Relaxed structures from a DFT study of a recoiling Ga atom in GaP (F-43m); bonded to 4 P, 144-atom cell at 0 K, 3° from pointing at a bonded neighbour, on a line that passes 0.1 Å from the P atom 2.4 Å ahead

They can include metastable forms, forms that only their symmetry keeps from distorting, and reference structures, such as a clean host or a free molecule. Many lattices were held, and may come from another functional. Learned potentials proposed many of the starting structures, and made any amorphous part.

A supercell after a recoil (72 Ga and 72 P atoms), relaxed in r2SCAN:
144
Lattice="10.9336 -8.2002 -8.2002 10.9336 -8.2002 8.2002 -10.9336 -8.2002 8.2002" pbc="T T T"
P 9.592 -9.436 -6.814
Ga 8.199 -8.05 -5.515
Ga 10.661 -10.764 -5.165
P 6.906 -9.46 -4.142
P 12.345 -9.432 -4.133
Ga 8.629 -10.868 -3.288
Ga 13.742 -10.901 -2.895
Ga 5.607 -13.588 -2.711
Ga 16.446 -13.61 -2.725
Ga 5.568 -8.144 -2.712
P 12.125 -12.367 -1.868
P 7.119 -12.157 -1.568
P 9.601 -9.456 -1.626
P 15.017 -14.929 -1.365
P 4.208 -9.515 -1.356
P 4.216 -14.943 -1.331
P 6.947 -6.803 -1.327
P 11.54 -10.375 -1.181
P 4.116 -4.061 -1.242
Ga 8.27 -13.599 -0.091
Ga 13.536 -13.547 -0.098
Ga 5.667 -10.896 -0.094
Ga 10.99 -16.355 0.015
Ga 0.067 -16.308 0.04
Ga 5.544 -16.335 0.043
Ga 16.393 -16.298 0.027
Ga 2.84 -13.579 0.016
Ga 0.065 -10.872 0.024
Ga 2.827 -8.173 0.03
Ga 8.327 -8.189 0.048
Ga 5.548 -5.441 0.049
Ga 0.049 -5.407 0.105
Ga 2.702 -2.692 0.149
Ga 11.02 -10.825 0.934
P 4.262 -12.227 1.338
P 14.966 -12.218 1.34
P 4.164 -17.702 1.397
P 9.642 -17.711 1.412
P 15.091 -17.711 1.403
P 12.329 -14.96 1.386
P 1.45 -14.924 1.369
P 6.932 -14.944 1.375
P 17.754 -14.896 1.355
P -1.318 -12.21 1.384
P 1.476 -9.569 1.373
P 6.926 -9.532 1.395
P -1.298 -6.845 1.404
P 4.155 -6.786 1.402
P 9.51 -12.362 1.59
P 1.24 -3.983 1.581
Ga 5.563 -19.072 2.725
Ga 16.508 -19.082 2.742
Ga 2.802 -16.302 2.722
Ga 16.372 -13.575 2.734
Ga 0.089 -13.543 2.725
Ga 2.867 -10.897 2.739
Ga 0.093 -8.234 2.705
Ga 2.733 -5.419 2.742
Ga 11.001 -19.068 2.79
Ga 8.268 -16.334 2.759
Ga 13.731 -16.329 2.761
Ga 5.551 -13.607 2.759
Ga -2.702 -10.887 2.782
Ga 5.532 -8.152 2.765
Ga 11.002 -13.683 2.876
Ga 8.194 -10.866 2.884
Ga 13.806 -10.902 2.936
Ga -2.347 -5.539 3.093
P -1.341 -14.868 4.03
P 4.208 -4.077 4.031
P 9.626 -20.438 4.142
P 15.134 -20.438 4.127
P 6.886 -17.694 4.124
P 12.369 -17.691 4.144
P 4.17 -14.966 4.128
P 15.09 -14.97 4.146
P -4.107 -12.239 4.14
P 1.489 -12.242 4.131
P -1.309 -9.536 4.127
P 4.175 -9.517 4.143
P 1.4 -6.846 4.07
P 6.898 -6.798 4.148
P 9.613 -15.017 4.202
P 6.855 -12.256 4.208
P 12.358 -12.266 4.206
P 9.609 -9.505 4.212
P -4.031 -6.838 4.152
Ga -0.409 -5.571 4.971
Ga 0.07 -16.17 5.369
Ga 8.246 -19.067 5.487
Ga 13.761 -19.068 5.479
Ga 5.499 -16.354 5.509
Ga -2.686 -13.588 5.48
Ga 2.842 -13.604 5.54
Ga 0.081 -10.887 5.479
Ga -2.707 -8.216 5.534
Ga 2.763 -8.151 5.48
Ga 10.99 -21.747 5.561
Ga 11.001 -16.36 5.551
Ga 8.252 -13.62 5.553
Ga 13.731 -13.64 5.562
Ga -5.417 -10.903 5.599
Ga 5.503 -10.873 5.562
Ga 10.987 -10.884 5.564
Ga 8.234 -8.144 5.567
P 6.865 -20.429 6.843
P 4.098 -17.762 6.827
P -1.305 -6.819 6.819
P 9.617 -23.148 6.885
P 12.391 -20.403 6.877
P 9.615 -17.726 6.875
P 1.426 -14.958 6.876
P 6.873 -14.997 6.898
P 12.356 -14.985 6.923
P -1.288 -12.251 6.853
P 9.612 -12.247 6.918
P -4.032 -9.557 6.93
P 1.433 -9.528 6.867
P 6.86 -9.505 6.927
P 12.365 -9.503 6.904
P 4.206 -12.263 6.958
Ga 8.24 -21.769 8.22
Ga 5.481 -19.082 8.213
Ga 2.744 -16.399 8.223
Ga 8.236 -16.373 8.245
Ga 0.074 -13.597 8.249
Ga -2.63 -10.902 8.253
Ga 2.792 -10.883 8.252
Ga 8.239 -10.885 8.307
Ga 5.615 -13.619 8.363
P 6.858 -17.742 9.598
P -1.274 -14.989 9.625
P 4.147 -15.007 9.61
P -4.006 -12.266 9.595
P 1.431 -12.24 9.629
P 7.07 -12.321 9.79
P 1.559 -17.526 9.999
Ga 5.525 -16.361 10.974
Ga -2.669 -13.625 10.985
Ga 2.816 -13.608 10.985
Ga 0.028 -16.215 11.175
P 4.22 -17.706 12.433
P 1.455 -14.888 12.448
Ga 2.818 -16.327 13.752
